Calculated properties

GGA-PBEsol predicts that a Ge_Si center in Co3NiSi8 (space group Pm-3m) (sublattice concentration 1/16) (remark: doubtful: it includes the strain energy of another functional's geometry) has a ΔE_sub of 0.69 eV.